Computed values

| Formula | Symmetry | Theory | Remark | Highest-frequency Γ mode without LO–TO splitting [cm-1] |
|---|---|---|---|---|
| CuScS2 | Pnma | r2SCANh | without LO-TO splitting | 403 |
| Li2Lu2CO2 | R-3m | r2SCAN | without LO-TO splitting | 669 |